Computed values

1. gas-phase dissociative electron attachment e⁻ + BCl3(SMe2) → BCl2(SMe2)⁻ (as loosely held pieces) + Cl: ωB97M-V//ωB97X-D3(BJ) (remark: not checked against measurements) thermodynamic energy threshold E_thr at 0 K 3.72 eV
2. gas-phase dissociation Nb(NMe2)2 → Nb(NMe2) + NMe2: r²SCAN-D4//ωB97X-D3(BJ) (remark: not checked against measurements) energy required to break the bond at T = 0 K 3.37 eV
3. bare Si(100), with buckled dimers (p(2×2)) versus amorphous Si3N4 with 4.3 NH2 and 4.3 NH per nm², initial uptake of Si2H6 with no inhibitor, at 10 Pa precursor: transition-state theory on optB88-vdW//r²SCAN+rVV10 (no better than guessing on published processes) (remark: r2SCAN+rVV10 missed its lab check on sticking probabilities; first steps on ideal surfaces, not a film's selectivity; one patch of a glass that a learned potential made; the limits are for a further step that takes 1 s or no time; the slab has a lower form; this approach missed its lab check on selectivity; uptake on Si3N4 may be too low) log10 relative uptake rate (bare Si vs. Si3N4, 500 °C, lower limit) 5.1, log10 relative uptake rate (bare Si vs. Si3N4, 600 °C, lower limit) 4.3, log10 uptake rate ratio (bare Si/Si3N4, 500 °C, upper bound) 6.9, log10 uptake rate ratio (bare Si/Si3N4, 600 °C, upper bound) 6.0
4. bare W(110) vs. amorphous Si3N4 (4.3 nm⁻² NH2, 4.3 nm⁻² NH), initial uptake of MoCl5 after the inhibitor hexafluoroacetylacetone (enol) (100 Pa; a full layer wherever it stays), at 10 Pa precursor: transition-state theory on rev-vdW-DF2//r²SCAN+rVV10 (no better than guessing on published processes) (remark: this method missed its lab check on sticking probabilities; first steps on ideal surfaces, not a film's selectivity; one patch of a glass that a learned potential made; the slab has a lower form; this approach missed its lab check on selectivity; uptake on Si3N4 is rough; uptake on W(110) may be too high) log10 of the ratio of the uptake rate on W(110) to that on Si3N4 at 250 °C 13.8
5. reaction Ni(CH2CHCH2)(Cp)* + H* → Ni(Cp)* + CH3CHCH2* on Si-terminated NiSi2(111): optB88-vdW//rev-vdW-DF2 (remark: the same calculation in rev-vdW-DF2 missed its lab check; only an estimate, as no saddle converged) activation energy relative to the separately adsorbed reactants 1.39 eV
6. H-covered Si(001)-2×1, strained by +3.0% in its plane, reaction H* + H* → H2(g) (recombinative desorption) with one atom from each of two neighbouring top atoms that aren't dimerised (SiH-H and SiH-H), surface cell area 2.51 nm²: transition-state theory on rev-vdW-DF2//r²SCAN+rVV10 (remark: r2SCAN+rVV10 missed its lab check on barriers; a lower path may exist) decadic logarithm of the kinetic constant for passing over the barrier, k in s⁻¹, at 400 °C -3.9, decadic logarithm of the kinetic constant for passing over the barrier, k in s⁻¹, at 600 °C 0.5, decadic logarithm of the kinetic constant for passing over the barrier, k in s⁻¹, at 800 °C 3.3, decadic logarithm of the kinetic constant for passing over the barrier, k in s⁻¹, at 1000 °C 5.2
7. electron-attachment-induced cleavage of vapor-phase CFClI2 into neutral CClI2 and the atomic fluorine anion: CCSD(T)//ωB97X-D3(BJ) (remark: not checked against measurements) thermodynamic energy threshold E_thr at 0 K 0.94 eV
8. gaseous Mo(CO)5(PMe3), name: pentacarbonyl(trimethylphosphine)molybdenum: ωB97M-V without VV10//ωB97X-D3(BJ) (remark: not checked against measurements) mean static electronic polarizability ⟨α⟩ 27.7 Å3
9. OH-terminated amorphous HfO2 (6.7 OH nm⁻²), inhibitor layer of pentanenitrile (bound by BuCN + H* → C5H10N*), 1.19 nm² surface unit cell, packing density 0.8 molecules/nm²: r²SCAN+rVV10 (remark: one patch of a glass that a learned potential made; this layer may not form) average C-Hf bond length to the surface 2.70 Å, average C-O bond length to the surface 1.29 Å, average N-Hf bond length to the surface 2.28 Å, mean Bader charge of the largest adsorbed fragment of a molecule 0.55 e, dipole moment change per cell with respect to the uninhibited surface (positive end outward = positive) 0.23 e Å
10. Ca-Zr co-doped wurtzite AlN with 16.7% Ca and 16.7% Zr on the cation sites, (0001) growth plane, -1% biaxial strain, one quasi-random Al32Ca8Zr8N48 simulation cell, free of domain walls: r2SCAN (remark: not checked against measurements) piezoelectric tensor element e33 1.49 C/m2, piezoelectric tensor element e31 -0.82 C/m2, piezoelectric tensor element e15 -0.40 C/m2, piezoelectric modulus e31,f of a laterally clamped film -1.55 C/m2
11. Au in Fm-3m, in shear on (111) along [11-2], other stresses relaxed: r2SCAN linear-elastic shear modulus 12.5 GPa
12. dissociation of gaseous Zr(OH)2 into Zr(OH) and OH: CCSD(T)//ωB97X-D3(BJ) (remark: not checked against measurements; a ground state's spin is unsure) energy required to break the bond at T = 0 K 5.32 eV
13. C solute at the Σ9 (221)[1-10] STGB in fcc Rh, interstitial solute, areal density 2.31 nm⁻²: r²SCAN + Landauer transport (remark: this method missed its lab check on pure metals' clean boundaries; may not be converged) ΔγGB (specific resistance change from the clean GB) 0.061 fΩ m², specific resistance 0.465 fΩ m², mean electron reflectivity 51.2 %, areal Landauer conductance 1.101 ×10¹⁵ S/m²
14. (111)-oriented CoSi2 with a bare surface ending in the atomic planes Si, Co, Si, surface Co atom (bonded to 7 Si, and to C of the adsorbate; 0.3 Å below the adsorbate-free surface's top heavy atom) beside intact adsorbed W(CO)6, θ = 0.91 nm⁻²: r²SCAN ΔSCF on r²SCAN+rVV10 geometries (remark: its lab check passed, but had no case like this; partly dissociated, with a bond stretched by over 18%; at best metastable, as a reacted form is lower) Co 2p3/2 chemical shift referenced to the substrate's own Co 2p3/2 line 0.53 eV, initial-state contribution to the Co 2p3/2 core-level shift relative to the substrate peak 0.58 eV, core-hole screening contribution to the Co 2p3/2 BE shift relative to the substrate signal -0.05 eV
15. Cu in Fm-3m, (7 -1 1) surface plane, non-reconstructed, misoriented from the (100) plane: r²SCAN+rVV10 on rescaled PBEsol geometries (remark: not checked against measurements) E_surf 2.08 J/m^2
16. CHCHCHCCCHO* dissociation to CHCHCHCCCO* + H* at the (10-11) surface of ruthenium: harmonic transition-state theory on optB88-vdW//rev-vdW-DF2 (remark: the same calculation in rev-vdW-DF2 missed its lab check on barriers) log10(k1/s⁻¹), forward step, T = 200 °C 3.3, log10(k1/s⁻¹), forward step, T = 300 °C 5.2, log10(k1/s⁻¹), forward step, T = 400 °C 6.5, log10 of the reverse rate constant in s⁻¹ at 300 °C, per site at unit coverages 5.8